An O atom (bonded to 1 Ga and 3 Zn at 1.85 to 2.08 Å) in amorphous Ga-Zn oxide (Ga:Zn = 1:2) (defect-free, quenched sample 6) was studied in HSE06 on r2SCAN geometries (remark: such values missed their lab check; a learned potential made the glass), where its C_Q (e²qQ/h) of ¹⁷O equals -2.35 MHz.
An O atom (bonded to 2 In and 1 Ga at 1.85 to 2.24 Å) in indium gallium oxide (amorphous, 3 In per 1 Ga) (pristine structure from quench run 5) was studied in r²SCAN (remark: such values missed their lab check; a learned potential made the glass), where its C_Q (e²qQ/h) of ¹⁷O equals 4.97 MHz and its quadrupolar asymmetry parameter ηQ equals 0.49.
An O atom (neighbours Zn at 1.92 Å (which has 3 O), In at 2.08 Å (5 O), In at 2.15 Å (5 O), In at 2.57 Å (5 O); 2.55 Å from the defect) at an O vacancy holding one H (charge -1; as H on metal; the missing O was bonded to 4 In; nearest metals In at 1.7 Å, In at 1.8 Å, In at 2.2 Å, In at 2.4 Å and Zn at 3.2 Å) in amorphous In-Ga-Zn-O (In:Ga:Zn = 5:1:3) was studied in HSE06 on r2SCAN geometries (remark: such values missed their lab check; a learned potential made the glass; it may ionize in a larger cell; metals trap two of the electrons, and in HSE06 such forms are almost never as stable as charge +1), where its C_Q (e²qQ/h) of ¹⁷O equals 2.72 MHz and its quadrupolar asymmetry parameter ηQ equals 0.19.
Within LAK on r2SCAN geometries, an O atom (bonded to 1 Ga and 2 Zn; 3.57 Å from the defect) at an O vacancy (charge +2; the missing O was bonded to 2 Ga and 1 Zn; nearest metals Ga at 2.0 Å, Ga at 2.1 Å, Zn at 2.5 Å, Ga at 3.6 Å and Zn at 3.7 Å) in amorphous Ga-Zn oxide (Ga:Zn = 5:1) (remark: such values missed their lab check; a learned potential made the glass) is found to have a C_Q (e²qQ/h) of ¹⁷O of 4.72 MHz.
An O atom (bonded to 1 In and 2 Zn; 3.79 Å from the defect) at interstitial H (charge -1; as H on metal; nearest metals Zn at 1.6 Å, Zn at 1.7 Å, In at 2.9 Å, In at 3.3 Å and Zn at 3.6 Å) in indium zinc oxide (amorphous, 2 In per 1 Zn) was studied in HSE06 on r2SCAN geometries (remark: such values missed their lab check; a learned potential made the glass; usually not the lowest form at this charge; includes a lasting rearrangement of the glass; the sign means little, as η is near 1), where its C_Q (e²qQ/h) of ¹⁷O equals -2.70 MHz.
An O atom (bonded to 1 In and 3 Zn at 1.93 to 2.26 Å) in amorphous In-Zn oxide (In:Zn = 1:3) (defect-free, quenched sample 5) was studied in r²SCAN (remark: such values missed their lab check; a learned potential made the glass), where its C_Q (e²qQ/h) of ¹⁷O equals -2.09 MHz and its quadrupolar asymmetry parameter ηQ equals 0.58.
An O atom (bonded to 3 Ga; 3.30 Å from the defect) (the lower in coupling of 2 such) at interstitial H (charge -1; as H on metal; nearest metals Ga at 1.6 Å, Ga at 2.8 Å, Ga at 2.9 Å, Ga at 3.0 Å and Ga at 3.2 Å) in Ga₂O₃ with an amorphous structure was studied in HSE06 on r2SCAN geometries (remark: such values missed their lab check; a learned potential made the glass; usually not the lowest form at this charge), where its C_Q (e²qQ/h) of ¹⁷O equals 5.53 MHz.
An O atom (bonded to 2 In, 1 Ga and 1 Zn; 2.73 Å from the defect) at an O vacancy (charge +2; the missing O was bonded to 1 In and 2 Ga; nearest metals Ga at 2.2 Å, In at 2.2 Å, Ga at 2.8 Å, Zn at 3.0 Å and In at 3.1 Å) in amorphous In-Ga-Zn-O (In:Ga:Zn = 2:3:1) was studied in LAK on r2SCAN geometries (remark: such values missed their lab check; a learned potential made the glass), where its C_Q (e²qQ/h) of ¹⁷O equals 2.09 MHz.
An O atom (bonded to 1 Ga and 3 Zn; to 1 Ga and 2 Zn without the defect; 2.84 Å from the defect) at interstitial H (charge -1; as H on metal; nearest metals Zn at 1.6 Å, Ga at 2.1 Å, Ga at 2.4 Å, Zn at 3.0 Å and Zn at 3.1 Å) in gallium zinc oxide (amorphous, 1 Ga per 1 Zn) was studied in r²SCAN (remark: such values missed their lab check; a learned potential made the glass; usually not the lowest form at this charge), where its C_Q (e²qQ/h) of ¹⁷O equals -2.67 MHz and its quadrupolar asymmetry parameter ηQ equals 0.77.
Within r²SCAN, an O atom (bonded to 2 In and 2 Ga at 1.90 to 2.29 Å) in amorphous In-Ga oxide (In:Ga = 2:1) (defect-free, quenched sample 5) (remark: such values missed their lab check; a learned potential made the glass) is found to have a C_Q (e²qQ/h) of ¹⁷O of 2.44 MHz and a quadrupolar asymmetry parameter ηQ of 0.68.
Within r²SCAN, an O atom (bonded to 2 In and 1 Ga; 3.83 Å from the defect) at an O vacancy holding one H (charge -1; as H on metal; the missing O was bonded to 2 In and 1 Ga; nearest metals In at 1.9 Å, In at 1.9 Å, Ga at 1.9 Å, In at 3.3 Å and Ga at 3.5 Å) in indium gallium oxide (amorphous, 1 In per 2 Ga) (remark: such values missed their lab check; a learned potential made the glass; metals trap two of the electrons, and in HSE06 such forms are almost never as stable as charge +1) is found to have a C_Q (e²qQ/h) of ¹⁷O of 3.64 MHz and a quadrupolar asymmetry parameter ηQ of 0.18.
An O atom (bonded to 3 Ga at 1.85 to 1.97 Å) (the higher in coupling of 2 such) in gallium zinc oxide (amorphous, 2 Ga per 1 Zn) (pristine structure from quench run 3) was studied in HSE06 on r2SCAN geometries (remark: such values missed their lab check; a learned potential made the glass), where its C_Q (e²qQ/h) of ¹⁷O equals 5.45 MHz.
An O atom (bonded to 4 Zn; 2.73 Å from the defect) at an O vacancy with one H 2.6 Å away (charge -1; as H on metal; the missing O was bonded to 1 Ga and 2 Zn; the metals nearest to the vacant site are Zn at 1.4 Å, Zn at 1.5 Å, Zn at 1.8 Å, Ga at 2.5 Å and Zn at 2.9 Å) in gallium zinc oxide (amorphous, 1 Ga per 5 Zn) was studied in LAK on r2SCAN geometries (remark: such values missed their lab check; a learned potential made the glass; it may ionize in a larger cell; metals trap two of the electrons, and in HSE06 such forms are almost never as stable as charge +1), where its C_Q (e²qQ/h) of ¹⁷O equals 3.34 MHz.
Within HSE06 on r2SCAN geometries, an O atom (bonded to 2 In and 1 Ga; 3.12 Å from the defect) at an O vacancy (charge +2; the missing O was bonded to 2 In and 1 Ga; nearest metals Ga at 1.8 Å, In at 2.0 Å, In at 2.5 Å, In at 3.4 Å and Zn at 3.5 Å) in amorphous In-Ga-Zn-O (In:Ga:Zn = 3:1:1) (remark: such values missed their lab check; a learned potential made the glass; includes a lasting rearrangement of the glass) is found to have a C_Q (e²qQ/h) of ¹⁷O of 6.33 MHz.
An O atom (bonded to 4 In; 3.72 Å from the defect) at interstitial H (charge -1; as H on metal; nearest metals In at 2.1 Å, In at 2.2 Å, In at 2.4 Å, In at 2.5 Å and In at 3.2 Å) in amorphous In2O3 was studied in r²SCAN (remark: such values missed their lab check; a learned potential made the glass; usually not the lowest form at this charge; includes a lasting rearrangement of the glass), where its C_Q (e²qQ/h) of ¹⁷O equals -2.99 MHz and its quadrupolar asymmetry parameter ηQ equals 0.54.
An O atom (bonded to 1 In and 2 Ga; 3.32 Å from the defect) at an O vacancy (charge +2; the missing O was bonded to 2 In, 1 Ga and 1 Zn; nearest metals Ga at 1.6 Å, Zn at 1.9 Å, In at 2.5 Å, In at 2.7 Å and In at 3.3 Å) in amorphous In-Ga-Zn-O (In:Ga:Zn = 2:1:2) was studied in r²SCAN (remark: such values missed their lab check; a learned potential made the glass; includes a lasting rearrangement of the glass), where its C_Q (e²qQ/h) of ¹⁷O equals 5.62 MHz and its quadrupolar asymmetry parameter ηQ equals 0.22.